Simulation summary

amorphous SiO2 surface bearing 4.1 OH groups per nm², reaction OH* + Hacac → acac* + H2O (Hacac = acetylacetone (enol)), 1.45 nm² supercell
functional: r²SCAN+rVV10
remark: one patch of a glass that a learned potential made; the slab has a lower form
Si–O bond length of the newly formed bond in the product: 1.64 angstrom